Simulation summary

interstitial oxygen in low-density amorphous InGaZnO4 (5.24 g/cm³) (at a site where it rests at charge 0 as a peroxide ion, with O bonded to Ga at 1.94 Å, Ga at 1.97 Å, and O bonded to Zn at 1.97 Å, In at 2.34 Å, Fermi level at the conduction band minimum, against ½O2) was studied in r²SCAN (remark: a learned potential made the glass; not checked against measurements, and a related check on crystals missed; one site in one model), where its defect formation energy E^f[X^q] for q = 0 equals 0.75 eV.